PBE predicts that LuTe (P6<sub>3</sub>/mmc) has a density of states N(E) averaged over approximately E<sub>F</sub> ± 0.2 eV of 0.830 states/eV per atom and a mean magnitude of the group velocity on the Fermi surface of 3.874 10⁵ m/s. GFN1-xTB (tight binding) predicts that In<sub>4</sub>NP<sub>2</sub>As (R3m) has a K<sub>0</sub> of 61 GPa. PBEsol predicts that Fe2HfO4 (Fd-3m) has a density of states N(E) averaged over approximately E<sub>F</sub> ± 0.4 eV of 0.567 states/eV per atom, an electron spin polarization in an energy window around E<sub>F</sub> of -99.89 % and a highest spin magnetic moment among all atomic sites of 3.583 μ_B. SCAN gives PdAuAl<sub>4</sub> (R-3m) (at 7.5 GPa) a density of states N(E) averaged over approximately E<sub>F</sub> ± 0.2 eV of 0.319 states/eV per atom. PBE+D2 predicts that rock-salt LiCl (under biaxial strain of +0.8% in the (110) plane) has a reciprocal of the direction-averaged inverse hole effective mass of 1.143 m_e. PBEsol predicts that HfGeSi<sub>2</sub>O<sub>8</sub> (Pm) (biaxially strained by +3% in the (010) plane, cell otherwise fixed) has a reciprocal of the direction-averaged inverse hole effective mass of 1.740 m_e, a strain-induced change in total energy of 25.59 meV per atom and an average of the two in-plane principal stresses (tension taken as positive) of 13.69 GPa. PBE+U predicts that Gd2Rh9B4C2 (P6/mmm) has a net magnetization of 0.82 Bohr magnetons per atom. MEAM (force field) predicts that hcp Ni (P6<sub>3</sub>/mmc) has a Hill shear modulus of 94.71 GPa, a Young's modulus (Voigt–Reuss–Hill average) of 243.1 GPa, an energy relative to the face-centred cubic (fcc) structure of 20.68 meV per atom, a Poisson's ratio (Voigt–Reuss–Hill average) of 0.283, an isotropic aggregate V<sub>P</sub> of 5.930 km s⁻¹ and a transverse wave speed c<sub>T</sub> in a polycrystalline solid of 3.260 km s⁻¹. Experimentally, Ni (Fm-3m) has a Young's modulus of 207 GPa and a transverse speed of sound of 2990 m/s (polycrystal, unmagnetized). Experimentally, Ni (fcc, Fm-3m) has a shear modulus of 76 GPa and a Poisson's ratio of 0.31 (298 K). Experimentally, Ni (phase not stated) has a longitudinal speed of sound of 6.04 km/s (bulk (plate) velocity). PW91 predicts that CaZrCo<sub>4</sub>Si<sub>4</sub> (C2/m) (remark: doubtful: the average over energy may be far from the value at the Fermi level itself, and can even change the other way) has a density of states N(E) averaged over approximately E<sub>F</sub> ± 0.2 eV of 0.537 states/eV per atom. PBE+D3(BJ) gives ordered Ge<sub>2.5</sub>Si<sub>0.5</sub>N<sub>4</sub> (F-43m) (+4.5% strain along [111], no Poisson relaxation) a calculated min. direct gap of 1.643 eV. PBE predicts that AgBO<sub>2</sub> (I-42d) has an average electron effective mass of 0.47 m_e. rSCAN predicts that MnGa<sub>2</sub>S<sub>4</sub> (I-4) (in the ferromagnetic phase) (remark: doubtful: it includes the strain energy of another functional's geometry) has a formation enthalpy of -0.92 eV/atom. LDA predicts that CsPbBr2I (P4/mmm) (+1.6% uniaxial strain along [110]) has a calculated VBM–CBM gap of 1.21 eV. HSE06@PBE gives W<sub>2</sub>Mo<sub>2</sub>Se<sub>7</sub>Te (Pm) (under biaxial strain of +1.5% in the (100) plane) a calculated min. direct gap of 1.716 eV. PET-OMat-S (machine-learned potential) gives PtPdSi<sub>2</sub> (Pmn2<sub>1</sub>) (under biaxial strain of -0.8% in the (001) plane) an average volume per atom of 15.1 Å³/atom. GFN1-xTB (tight binding) predicts that PbGe<sub>15</sub> (P3m1) has an average volume per atom of 25.3 Å³/atom. r²SCAN predicts that V<sub>3</sub>Pb (P6<sub>3</sub>/mmc) (under biaxial strain of -1% in the (0001) plane) has a density of states N(E) averaged over approximately E<sub>F</sub> ± 0.2 eV of 1.195 states/eV per atom, a strain-induced change in total energy of 2.598 meV per atom and an average of the two in-plane principal stresses (tension taken as positive) of -2.406 GPa. PBE predicts that HfS2 (Pa-3) has an average volume per atom of 20.7 Å³/atom. SCAN gives HfTiGe<sub>2</sub>Si<sub>2</sub> (C2) (+1.6% strain along [001], no Poisson relaxation) a calculated VBM–CBM gap of 0.00 eV. PBE predicts that ordered Mg<sub>0.2</sub>Zn<sub>0.8</sub>S (R3m) has an a of 3.883 Å, a c-axis lattice parameter of 47.71 Å, a density ρ of 3.567 g/cm³ and a mean nearest-neighbour distance of 2.366 Å. MACE-MPA-0 (machine-learned potential) predicts that MgPtAgGa (F-43m) has an average volume per atom of 16.5 Å³/atom. HSE03 gives LuGaO<sub>3</sub> (P6<sub>3</sub>cm) a calculated VBM–CBM gap of 4.36 eV. PBEsol predicts that alpha-Li<sub>3</sub>N (under biaxial strain of +1.5% in the (10-10) plane) has a c-axis lattice parameter of 3.907 Å, a density ρ of 1.298 g/cm³, a mean nearest-neighbour distance of 2.011 Å, a distance from nitrogen to the closest atom in its first coordination shell of 1.954 Å, a longest N–X distance (X = first-shell neighbor) of 2.109 Å and a (10-10) out-of-plane strain of -0.390 %. Measurements on unstrained Li3N (P6/mmm) find a density of 1.3 g/cm³. Measurements on unstrained Li3N (hexagonal, P6/mmm) find a = 3.658, c = 3.882 Å. PET-OMat-S (machine-learned potential) predicts that TiAs (P6<sub>3</sub>/mmc) (P63/mmc before relaxation) has an average volume per atom of 17.5 Å³/atom. PBEsol predicts that Al<sub>2</sub>NP (P3m1) has an a of 3.456 Å, a c-axis lattice parameter of 5.777 Å, a density ρ of 2.749 g/cm³, a mean nearest-neighbour distance of 2.025 Å, a distance from nitrogen to the closest atom in its first coordination shell of 1.898 Å and a longest N–X distance (X = first-shell neighbor) of 2.051 Å. PBEsol predicts that Tl<sub>2</sub>OsBr<sub>6</sub> (Fm-3m) (remark: without LO-TO splitting) has a top zone-centre optical mode of 230 1/cm. LDA gives KFe<sub>2</sub>As<sub>2</sub> (I4/mmm) (remark: doubtful: it includes the strain energy of another functional's geometry) a formation enthalpy of -0.26 eV/atom. PBE gives LuHgSn (F-43m) a density of states N(E) averaged over approximately E<sub>F</sub> ± 0.2 eV of 0.635 states/eV per atom and a mean magnitude of the group velocity on the Fermi surface of 6.077 10⁵ m/s. PET-MAD-S 1.6 (machine-learned potential) gives WTiO<sub>4</sub> (Cmmm) ([010] axis strained uniaxially by +3%) a strain-induced change in total energy of 12.42 meV per atom and a σ<sub>uniaxial</sub> (tensile > 0) of 11.96 GPa. PBE predicts that a 2D form of ZrSn<sub>3</sub>S<sub>8</sub> (-0.75% in-plane uniaxial strain perpendicular to the shortest lattice vector) has an ionization potential (IP) of 6.65 eV. BLYP gives La2CoZrO6 (Fm-3m) (remark: not the ground state) a density of states N(E) averaged over approximately E<sub>F</sub> ± 0.2 eV of 0.328 states/eV per atom, an electron spin polarization in an energy window around E<sub>F</sub> of 86.93 % and a highest spin magnetic moment among all atomic sites of 0.940 μ_B. LDA gives NaReO4 (I41/amd) (remark: doubtful: it includes the strain energy of another functional's geometry) a formation enthalpy of -2.05 eV/atom. When NaReO4 (I41/a) is measured, the formation enthalpy is -1042 kJ/mol, or -1.8 eV/atom (298.15 K).